| Compound | Case | Functional | Remark | Mean partial charge from Bader analysis on the germanium attached to it before momentum transfer [e] |
|---|---|---|---|---|
| initially clean Ge(100)-p(2×2) (asymmetric dimers) with 4.7 Br/nm² added | recoil ejection of Br from the surface, 1.28 nm² slab at 0 K, outermost Br launched along the outward normal, 1 bond to substrate Ge | r2SCAN meta-GGA | Bader's method divides the host's own bonds unreliably | 0.39 |